Formula  Space group  System  Functional  Remark  Result
GaN  -  nickel at an interstitial site (Ni_i), defect density 1e20 cm-3, +2 charge state, 2 unpaired spins, electron-phonon scattering not included  PBEsol (partly with r2SCAN force constants) + T-matrix and Boltzmann transport  the same calculation in r2SCAN missed its lab check on dopants that give free carriers; the defect's scattering is probably a little low; leaves out scattering by the defect's spin or reorientation  mean defect-induced phonon scattering rate at 1 THz 0.083 ns⁻¹; mean defect-induced phonon scattering rate at 1.5 THz 0.52 ns⁻¹; mean defect-induced phonon scattering rate at 2 THz 2.3 ns⁻¹; mean defect-induced phonon scattering rate at 3 THz 58 ns⁻¹; mean defect-induced phonon scattering rate at 4 THz 110 ns⁻¹; mean defect-induced phonon scattering rate at 6 THz 90 ns⁻¹
Ti  No. 194  interstitial nitrogen diffusion, N in 6-fold Ti coordination at the rate-determining saddle point for three-dimensional diffusion  r2SCAN meta-GGA  -  Bader charge on N -1.81 e; V_Bader(N) 12.2 Å³
bare W(110) slab  -  reaction Mo(cht)(CO)3 → Mo(cht)(CO)2* + CO* (Mo(cht)(CO)3 = tricarbonyl(cycloheptatriene)molybdenum) at a full inhibitor layer of 3-hexyne (bound by hexyne → C6H9* + ½ H2; 3.4 per nm²), 1.48 nm² surface unit cell  r2SCAN+rVV10  an unconfirmed saddle  q_Bader of the reacting W atom at the transition state 0.31 e; q_Bader of the reacting Mo atom at the transition state 1.29 e; q_Bader of the reacting C atom at the transition state 1.16 e
ZnO  -  silver-for-zinc substitution paired with an oxygen monovacancy (Ag_Zn–V_O), charge +1, atom: Zn with 3 O at 1.89 to 1.91 Å, 2.3 Å from the defect  r2SCAN ΔSCF  such values missed their lab check, which had only other elements  Zn 2p BE shift vs. pristine crystal 1.20 eV; initial-state contribution to the Zn 2p core-level shift relative to the perfect crystal 1.63 eV; final-state contribution to the Zn 2p core-level shift relative to the perfect crystal -0.43 eV
WOCl4 + HI → W(OH)Cl4I (addition, gas phase)  -  -  PW6B95-D3(BJ)//ωB97X-D3(BJ)  not checked against measurements  enthalpy change from reactants to products at 298 K 30.1 kJ mol⁻¹
amorphous indium zinc oxide with an atomic In:Zn ratio of 1:5  -  Zn atom (bonded to 4 O; 3.83 Å from the defect) at an O vacancy (charge +2; the missing O was bonded to 4 Zn; nearest metals Zn at 1.9 Å, Zn at 2.0 Å, Zn at 2.1 Å, Zn at 2.5 Å and Zn at 2.9 Å)  HSE06 on r2SCAN geometries  such values missed their lab check; a learned potential made the glass  zinc-67 quadrupolar coupling C_Q -18.3 MHz
gaseous ScCp2(OEt)  -  -  PBE0-D3(BJ)  -  minimum Sc-C distance from the central atom to a ligand 2.471 Å; longest scandium-carbon distance from centre to ligand 2.502 Å; interatomic distance between the central scandium atom and the oxygen atom of the ligand 1.888 Å; q_IAO of the central Sc 1.34 e; Bader charge of the central Sc atom 1.90 e
GaF3 (01-12) with one GaF3 unit added  -  reaction GaCl3* → GaCl3(g) at the added Ga atom (originally bonded to 6 F), surface unit cell of 2.01 nm²  HSE06-D3(BJ)//r2SCAN+rVV10  not checked against measurements  E_des of the etch product 1.98 eV
surface vacancy on hcp Ru(10-11)  -  bulk-truncated surface, most stable termination  PBEsol + transition-state theory with r2SCAN vibrations  the same calculation in r2SCAN missed its lab check on pure metals' adatoms  log10 D_defect (cm²/s) at 300 °C, ⊥ [010] -14.2; log10 of the surface mass-transport diffusion coefficient δD across [010] in cm³/s at 100 °C -46.6; log10 of the surface mass-transport diffusion coefficient δD across [010] in cm³/s at 300 °C -33.2; log10 of the surface mass-transport diffusion coefficient δD across [010] in cm³/s at 400 °C -29.5
one Pd atom on free-standing pristine monolayer 1H-MoS2, at 2% biaxial tension  -  -  r2SCAN+rVV10  this method missed its lab check  binding energy at the most stable site, relative to the free atom (positive = bound) 2.77 eV; transition-state energy relative to the isolated atom, for passage through the sheet 1.44 eV; formation energy at the most stable site, referenced to bulk Pd 1.67 eV; E_f of the penetration transition state (μ_Pd = bulk Pd) 5.87 eV
amorphous Al2O3 sandwiched between W(110) electrodes with 6.2 additional O atoms/nm²  -  Al atom (bonded to 3 O at 1.79 to 1.93 Å and 2 W at 2.62 to 2.73 Å; 2.1 Å into the amorphous Al2O3 from the electrode's outer plane) in a stack  LAK ΔSCF on r2SCAN geometries  atoms' shifts narrowly missed their lab check; one small model of the interface; the stack has a lower, rebuilt form; the oxide's binding energies are probably too high  Al 2p binding energy relative to the Fermi level, calibrated to one measured line 73.85 eV
gas-phase dipolar dissociation e⁻ + Ru(CO)2(NH3) → Ru(CO)(NH3)⁻ + CO⁺ + e⁻  -  -  CCSD(T)//ωB97X-D3(BJ)  not checked against measurements; spin-contaminated  thermochemical reaction threshold ΔE(0 K) 15.20 eV
the gas-phase reaction MoCl4(NMe2) → MoCl4 + NMe2  -  -  CCSD(T)//PBE0-D3(BJ)  not checked against measurements  reaction enthalpy for bond cleavage at 298 K 191.7 kJ mol⁻¹
Si  -  platinum at an interstitial site (Pt_i), charge +1, spin 1/2, about C2h symmetry, nucleus: Si with 4 Si at 2.32 to 2.36 Å, 2.32 Å from the atom with the most spin, mean of 2 alike  HSE06 hybrid DFT  probably depends on the cell's size  integrated spin magnetization in the atom's Voronoi volume 0.007 electrons; d-projected spin magnetization within the atom's PAW sphere 0.002 electrons
Co/Si-terminated CoSi2(110) with one outermost Co atom replaced by C  -  -  RPBE on rescaled rev-vdW-DF2 geometries  the same calculation in rev-vdW-DF2 missed its lab check on pure metals  C-for-Co replacement energy (reservoirs: gaseous CH4 minus 2 H2, ferromagnetic bulk Co) 3.52 eV; segregation energy relative to the equivalent site 3.8 Å below the surface (negative if this site is favored) -1.02 eV
4H-SiC  -  interstitial lithium diffusion, path: the lowest for long-range travel within one plane, charge +1  r2SCAN meta-GGA  not checked against measurements  diffusion energy barrier 2.01 eV